DFT results

Q: What does HSE06@PBE give for Al2PAs in R3m (+3% uniaxial strain along [0001])?
A: The theoretical band gap is 1.98 eV.

Q: What does DFT-PBEsol give for monoclinic TiTaHfSi6 in P2?
A: The theoretical band gap is 0.00 eV.

Q: What does DFT (LDA) give for monoclinic PtHfSe4 in P21/m?
A: The theoretical band gap is 0.45 eV.

Q: What does RPBE give for HfZrWC in P-6m2 (-2% uniaxial strain along [0001])?
A: The theoretical band gap is 0.00 eV.

Q: What does DFT-PBEsol give for cubic strontium titanate (at 4.5 GPa)?
A: The theoretical band gap is 1.89 eV.
In experiments on SrTiO3 (cubic perovskite, Pm-3m) at ambient pressure, the band gap is 3.2 eV.

Q: What does HSE06@PBE give for monoclinic GeSiO4 in P21 (ε_[100] = +3%, uniaxial)?
A: The theoretical band gap is 5.88 eV.

Q: What does PBE+D3(BJ) give for Sr2N in R-3m (on the lattice of Ca2N)?
A: The theoretical band gap is 0.00 eV.

Q: What does PBE0@PBE give for monoclinic ZrCl4 (zirconium tetrachloride) in P2/c (ε_[010] = -3%, uniaxial)?
A: The theoretical band gap is 5.82 eV.